## Rb2GeCl4Br2 [I4/mmm], Cl-site Te, substituted fraction x = 1/16
vdW-DF2 results
remark: doubtful
calculated max. energy gap near EF: 0.426 eV

## Mg2In3MnS8 [R-3m]
r²SCAN results
electronic density of states near the Fermi level (within about 0.4 eV): 0.145 states/eV per atom
spin polarisation of the electronic states near the Fermi level: 99.69 %
maximum spin magnetic moment on a single atom: 4.004 μB

## PdNi2Si3 [P4mm], Si-site Sn (site 1 of 6), substituted fraction x = 1/24
r²SCAN results
energy of substitution: 1.24 eV

## AgAl [I4mm]
r²SCAN results
electronic density of states near the Fermi level (within about 0.4 eV): 0.344 states/eV per atom

## Ti8In2C3N3 [P-3m1]
HSE06 results
elastic stiffness c33: 354.1 GPa
elastic stiffness c44: 135.2 GPa
Poisson's ratio from the Hill-averaged bulk and shear moduli: 0.203

## Zr4Rh4Sb3As [P-43m]
HSE06 results
E_form: -1.29 eV per atom

## Hf3Ge2 [P4/mbm]
r²SCAN results
electronic density of states near the Fermi level (within about 0.4 eV): 0.601 states/eV per atom

## Pd6NiAl2 [Fmmm], (010) surface, 10.3 Å film
GGA-PBEsol results
electronic density of states near the Fermi level (within about 0.2 eV): 0.729 states/eV per atom

## CrPt6In [P4/mmm], Cu substituting for Cr, 1 in 4
BEEF-vdW results
remark: doubtful: it includes the strain energy of another functional's geometry
energy of substitution: 0.58 eV

## In3AlAs2Sb2 [P3m1], Sb-site Se (site 2 of 2), substituted fraction x = 1/8
r²SCAN results
lattice parameter along the a axis: 4.387 Å
unit-cell edge length c: 14.47 Å
average bond length at the dopant site (4 nearest neighbors): 2.760 Å
change in average atomic volume: -0.451 %

## PuNiC2 [Amm2], C-site S, 25% S doping
GGA-PBEsol results
electronic density of states near the Fermi level (within about 0.4 eV): 1.561 states/eV per atom
spin polarisation of the electronic states near the Fermi level: 83.86 %
net magnetic moment of the simulation cell (spin only): 9.955 μB
maximum spin magnetic moment on a single atom: 4.303 μB

## NiSnSb (100) surface [Pmn21], 10.3-Å-thick slab
mBEEF results
work function Φ: 4.58 eV

## CaO2 (100) surface [Pna21], 7.0-Å-thick slab
r²SCAN results
surface energy γ: 1.24 J m⁻²

## Ti2NbSi2 [P4/mbm]
r2SCAN+rVV10 results
electronic density of states near the Fermi level (within about 0.4 eV): 0.475 states/eV per atom

## Hf2TaRu (110) surface [P4/mmm], 9.1-Å-thick slab
MS1 results
electronic density of states near the Fermi level (within about 0.2 eV): 0.856 states/eV per atom

## CaZn2P2 [P-3m1], (10-11) surface, 6.1 Å film
vdW-DF2 results
electron affinity χ: 4.00 eV

## VSnS4 [Pmn21], free-standing 2D crystal, 1L
r2SCAN+rVV10 results
remark: doubtful
electron affinity χ: 6.17 eV

## ScTiAl6 [P4/mmm], Cd substituting for Al (next to 8 Al, 2 Sc and 2 Ti), 1 in 24
GGA-PBEsol results
energy of substitution: 0.36 eV

## HfIrCoIn [F-43m]
GGA-PBEsol results
lattice parameter along the a axis: 6.332 Å
ρ: 14.25 g/cm^3
average nearest-neighbor distance: 2.742 Å
minimum interatomic distance: 2.742 Å

## AuInBi (11-20) surface [P63mc], 9.0-Å-thick slab
r2SCAN+SOC results
remark: doubtful
work function Φ: 3.79 eV

## infinite-layer LaNiO2, La-site Ce, substituted fraction x = 1/8
optB86b-vdW+SOC results
electronic density of states near the Fermi level (within about 0.4 eV): 0.490 states/eV per atom
maximum spin magnetic moment on a single atom: 0.472 μB
largest orbital moment magnitude on any atom: 0.123 μB

## HfPd5Cu2 [C2/m], neutral antisite Pd on the Cu sublattice, 32-atom cell, chemical potentials of the pure elements
PET-OMat-S (machine-learned potential) results
defect formation energy: 0.26 eV

## In4AlP4Sb (100) surface [I-4m2], 8.4-Å-thick slab
GGA-PBEsol results
ionisation energy: 4.65 eV

## CaCu2Al [P63/mmc]
r²SCAN results
E_form: -0.28 eV per atom